Simulation summary

silicon [Fd-3m, #227], Ti on an interstitial site at the Shockley partial with a 30° angle between Burgers vector and dislocation line, Burgers vector 1/6⟨112⟩, line along ⟨110⟩, glide plane (111), core structure: glide set, with its core atoms paired along the line, one defect per 15.4 Å of line; HSE06 on r²SCAN geometries (remark: the same calculation in r2SCAN missed its lab check); binding energy to the dislocation (positive = attractive) at a Fermi level 0.16 eV above the VBM: 0.22 eV; binding energy to the dislocation (positive = attractive) at a Fermi level 1.11 eV above the VBM: 0.19 eV
Mo [Im-3m], interstitial B at the 1/2⟨111⟩ 71° mixed dislocation, Burgers vector 1/2⟨111⟩, line along ⟨111⟩, glide plane (110), one defect per 8.1 Å of line; r²SCAN on PBEsol geometries (remark: this method missed its lab check in other metals); segregation energy to the dislocation, sign chosen so that positive means attraction: 2.27 eV
silicon carbide [P63mc, #186], Ni_i at the Si-terminated core of the 30° Shockley partial of a basal-plane dislocation, 4H polytype, Burgers vector 1/3⟨1-100⟩, line along ⟨11-20⟩, glide plane (0001), core structure: glide set, with its core atoms paired along the line, one defect per 12.3 Å of line; r2SCAN (remark: this method missed its lab check in Si); binding energy to the dislocation (positive = attractive) for a mid-gap Fermi level, charge state +1 at the core and 0 in the bulk: 0.83 eV; defect–dislocation interaction energy at defect charge q = +1, with attraction counted as positive: 1.90 eV; defect–dislocation interaction energy at defect charge q = 0, with attraction counted as positive: 1.12 eV
gallium arsenide [F-43m, #216], C_Ga at the perfect screw dislocation, Burgers vector 1/2⟨110⟩, line along ⟨110⟩, core structure: glide set, reconstructed with a double period, one defect per 16.0 Å of line; r2SCAN (remark: this method missed its lab check in Si); defect–dislocation interaction energy at defect charge q = +1, with attraction counted as positive: 1.10 eV; defect–dislocation interaction energy at defect charge q = -1, with attraction counted as positive: 2.10 eV
gallium nitride [P63mc, #186], F_i at the threading screw dislocation (b = c), b = [0001], line direction [0001], lowest-energy core found, one defect every 10.4 Å along the line; HSE06 on r²SCAN geometries (remark: the same calculation in r2SCAN missed its lab check in Si; the core shifts or is rebuilt, so it depends on the defects' spacing); binding energy to the dislocation (positive = attractive) for a mid-gap Fermi level, charge state +1 at the core and -1 in the bulk: 3.04 eV; defect–dislocation interaction energy at defect charge q = -1, with attraction counted as positive: 1.79 eV